DFT results

K3YF6 (space group P21/c)
functional: r2SCAN
density: 2.88 g/cm3
decomposition energy ΔE$_d$ (compound minus competing phases): 22 meV per atom
cohesive energy of the solid: 4.77 eV/atom

B1 O4 V1 (space group #143)
functional: r2SCAN
net magnetic moment μ: 0.0 μB per atom

ZnTe doped to 10^17.4 cm⁻³ with phosphorus, grown at 930 °C in 10^0 bar of hydrogen with the anion chemical potential a fraction 0.5 of the way from the anion-poor to the anion-rich limit, and subsequently annealed at 400 °C
functional: HSE (33% exact exchange) defect energies in mass action
log₁₀ of the hole density in cm⁻³: 17.38
common logarithm of the compensating charge per cubic centimetre: 12.07
supersaturation of the dopant: -0.812 eV

Ba2 Ir1 (space group #136)
functional: PBE
maximum local magnetic moment: 0.04 Bohr magnetons
saturation magnetisation μ_0M_s: 0.05 T
magnitude of the spin polarization at the Fermi level: 21 %
energy change from FM to the most stable non-FM ordering: 9 meV per magnetic atom

ZnGa7Te8 (space group R3m), compare: mixture
functional: BEEF-vdW against the same mixture
BEEF-vdW decomposition energy ΔE$_d$ (compound minus competing-phase mixture): 44 meV per atom

Cu1 Te2 Y1 (space group #166)
functional: r2SCAN
E$_{form}$: -0.9 eV/atom

C2 N6 Ta2 Ti5 (space group #2)
functional: r2SCAN
density: 7.55 g/cm3
decomposition energy ΔE$_d$ (compound minus competing phases): 67 meV per atom
cohesive energy of the solid: 7.05 eV/atom
DOS(E$_F$): 0.23 per eV per atom

Ge2 Pt1 Rh1 (space group #14)
functional: r2SCAN
E$_{form}$: -0.5 eV/atom